Computed values

optB86b-vdW run on Mg2CdS2Se (space group Cmc21), (100) facet, 18.5 Å thin film finished: electron affinity = 3.8 eV
r2SCAN+SOC run on InBP2 (space group P3m1), (11-20) facet, 5.4 Å thin film finished: electron affinity = 4.7 eV
TASK run on Cs2ThCl6 (space group Fm-3m), (111) surface, 6.2 Å film finished: electron affinity = 1.6 eV
r2SCAN run on Cd5SSe4 (space group Immm), (100) surface, 3.9 Å film finished: electron affinity = 3.9 eV
PBEsol run on Ca2AsH (space group P4/nmm), (100) facet, 8.7 Å thin film finished: electron affinity = 1.7 eV
HSE12s run on KAsSeO6 (space group P312), (11-20) surface, 9.7 Å film finished: electron affinity = 4.2 eV
mBEEF run on CoSeBr (space group C2/m), sheet, 4-layer finished: electron affinity = 4.8 eV
HISS run on ordered Cs0.5Rb0.5CdP (space group P-3m1), (11-20) facet, 8.8 Å thin film finished: electron affinity = 2.1 eV
SCAN+rVV10 run on BaAgBiSe3 (space group P21/m), (010) surface, 6.4 Å film finished: electron affinity = 3.6 eV
PBEsol run on ordered In0.5Ga0.5P0.25Sb0.75 (space group P3m1), (11-20) facet, 4.3 Å thin film finished: electron affinity = 3.8 eV
r2SCAN run on ordered Ga0.2Al0.8P0.8As0.2 (space group Cm), (010) facet, 3.9 Å thin film finished: electron affinity = 3.6 eV
HSE06 run on MgSnCoF6 (space group P312), (11-20) facet, 10.6 Å thin film finished: electron affinity = 2.3 eV
optPBE-vdW run on Pb3S2Se (space group Immm), (100) facet, 4.2 Å thin film finished: electron affinity = 3.4 eV
HSE12s run on Sr2P2O7 (space group C2/m), (110) facet, 5.7 Å thin film finished: electron affinity = 1.2 eV
HSE06 run on LiSnAs (space group R-3m), (10-11) surface, 14.4 Å film finished: electron affinity = 3.1 eV
LDA run on ordered MgSe0.5Te0.5 (space group R-3m), (10-10) facet, 10.4 Å thin film finished: electron affinity = 4.0 eV